1. clean NiAl(110) surface, C atom (bonded to H, 2 C and Co; one of 5 alike) of intact adsorbed CoCp(CO)2, θ = 1.08 nm⁻²: RPBE ΔSCF on r²SCAN+rVV10 geometries (remark: its lab check passed, but had no case like this) C 1s BE (vs. E<sub>F</sub>, one-point calibration to experiment) 284.37 eV
2. gas-phase ion-pair formation e⁻ + As(iPr)Cl2 → As(iPr)Cl⁺ + Cl⁻ + e⁻: CCSD(T)//ωB97X-D3(BJ) (remark: not checked against measurements) reaction threshold energy from thermochemistry at 0 K 7.76 eV
3. adsorbate-free Ru(0001) against model SiOCH (methylated a-SiO<sub>2</sub>, 2.8 Si-bound CH<sub>3</sub> and 1.4 OH per square nanometre), initial uptake of bis(2,4-dimethylpentadienyl)ruthenium after the inhibitor acetylacetone (enol) (100 Pa; a layer with a one-molecule gap in each cell wherever it stays), P<sub>prec</sub> = 10 Pa: transition-state theory on optB88-vdW//r²SCAN+rVV10 (no better than guessing on published processes) (remark: r2SCAN+rVV10 missed its lab check on sticking probabilities; first steps on ideal surfaces, not a film's selectivity; one patch of a glass that a learned potential made; the slab may have a lower form; this approach missed its lab check on selectivity; uptake on Ru(0001) may be too high; uptake on SiOCH may be too low) log10[uptake rate on Ru(0001) / uptake rate on SiOCH] at 150 °C 5.8, log10[uptake rate on Ru(0001) / uptake rate on SiOCH] at 250 °C 4.2, log10[uptake rate on Ru(0001) / uptake rate on SiOCH] at 350 °C 3.2
4. amorphous SiO<sub>2</sub> slab bearing 4.1 surface Si-CH<sub>3</sub> groups per nm², butanethiol adsorbed, slab cell with a surface area of 1.45 nm²: ωB97M-V//r²SCAN+rVV10 (remark: not checked against measurements; one patch of a glass that a learned potential made; the slab may have a lower form) energy change on adsorption of the intact molecule (negative if bound) -0.66 eV